Computed values

formula & symmetry & case & functional & remark & result \\
\hline
β-ZrF4(100) with one added ZrF4 unit & - & ligand transfer F* + B(CH3)3 → CH3* + BF(CH3)2, which hands CH3 to the added Zr atom (originally bonded to 6 F), 1.54 nm² cell & r²SCAN+rVV10 & - & ΔZPE of activation from the adsorbed state 0.01 eV; zero-point contribution to the energy of the transition state above the separated reactants 0.07 eV; ZPE correction to the adsorption energy before reaction 0.05 eV; ZPE(separated products) − ZPE(separated reactants) -0.03 eV \\
the gas-phase ligand exchange SiH(N(CH3)2)3 + AlCl3 → SiCl(N(CH3)2)3 + AlHCl2 & - & - & transition-state theory with Eckart tunneling on ωB97M-V//ωB97X-D3(BJ) & not checked against measurements; the pair may be trapped as a complex & log10 per-collision reaction probability (HPL, 100 °C) -9.3; log10 per-collision reaction probability (HPL, 200 °C) -8.7; log10 per-collision reaction probability (HPL, 300 °C) -8.3; log10 per-collision reaction probability (HPL, 400 °C) -8.0 \\
Zn–Se bond cleavage in Zn(OH)(H$_2$O)$_2$-SeH (a cluster model of ZnSe) by OH⁻ in aqueous solution & - & hydrolysis reaction, 3 additional explicit waters, etchant concentration 1 mol/L & LC-ωPBE-D3(BJ)/SMD//B3LYP-D4 & this method missed its lab check; includes the metal's uptake of water; the metal may hold too few waters & ΔG$_{RC}$ relative to isolated reactants (T = 25 °C) -24.9 kJ/mol; ΔG(separated reactants → TS, 25 °C) for concerted Zn–O formation and Zn–Se cleavage 20.5 kJ/mol; G(product complex) − G(separated reactants) at 25 °C 12.4 kJ/mol \\
amorphous SiO$_2$ terminated with free OH groups at 1.4 per nm² & - & etch step (*O)2Si(OH)2 + H2O(g) + H2O(g) → (*O)Si(OH)3 + *OH + H2O(g) (H2O breaking the Si-O back bond, with a second H2O as the proton's relay; once the site has reacted with 1 H2O), Si center with Si-O distances of 1.61, 1.62, 1.63 and 1.63 Å before reaction, 1.63 Å bond cleaved, 1.45 nm² simulation cell & transition-state theory on HSE06-D3(BJ)//r²SCAN+rVV10 with a ωB97M-V cluster correction & r2SCAN+rVV10 missed its lab check on barriers; one patch of a glass that a learned potential made; one site of one small amorphous model; the barrier may be largely the molecule's release from another site; the products lie above the transition state; the surface is metastable, as it has a lower form & log₁₀ of the surface reaction rate constant k (s⁻¹) from the adsorbed state at 25 °C -3.1; log₁₀ of the surface reaction rate constant k (s⁻¹) from the adsorbed state at 250 °C 4.0; log₁₀ of the surface reaction rate constant k (s⁻¹) from the adsorbed state at 600 °C 7.9 \\
polar orthorhombic (Pca21) ZrO2 with La on 6.25% of the cation sites and W on 3.12% of the cation sites & - & stress-free, one quasi-random Zr29La2WO64 cell, uniform polarization reversal with oxygen crossing the cation planes, through Pbcm & DFT (PBEsol) & not checked against measurements & polarisation switching barrier 126.1 meV per formula unit; E$_{reversed}$ − E$_{initial}$ (dopants fixed in place) 2.2 meV per formula unit; ½ΔP on switching, c-axis component 67.2 μC/cm2 \\
amorphous GeO2 & - & one Ar atom, at one cell's lowest site, centred 2.97 Å from the nearest atom of the undisturbed glass, closest contact Ar to O 3.08 Å & r²SCAN on r²SCAN+rVV10 geometries & not checked against measurements; a learned potential made the glass & E$_{sol}$ (vs. free gas, < 0 if bound) -0.02 eV \\
magnesium aluminium oxide spinel & Fd$\bar{3}$m, No. 227 & P$_\text{Al}$ & r²SCAN with HSE06 band edges & a further charge may be stable & q$_{max}$ (stable charge states) 2 e; lowest value of q among the stable charge states 0.00 e \\
bilayer of α-In2Se3-type Al2Te3 (fourfold side down) in AbBcA CaAbC stacking & - & sites labeled bottom to top, uppercase for anions and lowercase for cations & HSE06 on r²SCAN+rVV10 geometries & not checked against measurements; rough, as the gap is nearly or fully closed & calculated band gap E$_g$ 0.06 eV \\
pristine (111) facet of Ni & - & ordered monolayer of the thiol C18H38S (R-SH → RS* + ½ H2, R = octadecyl) & BEEF-vdW on rev-vdW-DF2 geometries & this kind of calculation missed its lab check & SAM packing density with the lowest energy per adsorbate (3.85 vs 4.81 vs 5.5) 3.85 molecules/nm² \\
B3 aluminium arsenide & - & migration of the C interstitial, path: the lowest for long-range travel, charge -2 & DFT (PBEsol) & a rival form or path lies close; not checked against measurements & lowest principal value of the elastic dipole difference, saddle point minus orientation-averaged ground state (positive = expansive) 1.9 eV; ΔP$_2$ (ΔP$_1$ ≤ ΔP$_2$ ≤ ΔP$_3$), principal values of the saddle-point elastic dipole minus the orientation-averaged ground-state dipole, positive = expansive 3.4 eV; largest principal value of the saddle-point elastic dipole tensor relative to the orientationally averaged ground-state dipole tensor (positive for lattice expansion) 4.6 eV \\
amorphous Ga-Zn oxide (Ga:Zn = 5:1) & - & Ga atom (with a share of the trapped electrons; neighbours O at 1.90, 1.96 and 1.99 Å; nearest metal Zn at 2.60 Å; 1.54 Å from the defect) at an O vacancy (charge 0; the missing O was bonded to 1 Ga and 2 Zn; nearest metals Ga at 1.5 Å, Zn at 1.6 Å, Zn at 2.5 Å, Ga at 3.2 Å and Ga at 3.5 Å) & LAK ΔSCF on r²SCAN geometries & not checked against measurements; a learned potential made the glass & Ga 2p core-level binding energy shift relative to the Ga average in the defect-free film -0.66 eV \\
cubic gallium monoarsenide & - & nearest-neighbor Ga$_\text{As}$–As$_\text{Ga}$ pair, charge +1, spin 1/2, about Cs symmetry, nucleus: As with 3 As at 2.47 Å and 1 Ga at 2.52 Å, part of the defect, 2.52 Å from the atom with the most spin & PBEsol on HSE06 geometries & probably depends on the cell's size; sensitive to the k-mesh; the isotropic part lacks core polarization; in a test radical the isotropic part was over 25% off the all-electron value & ⁷⁵As isotropic hyperfine coupling constant a$_{iso}$ -23.0 MHz; axial hyperfine interaction parameter b for ⁷⁵As (where A∥ = a + 2b) 0.25 MHz \\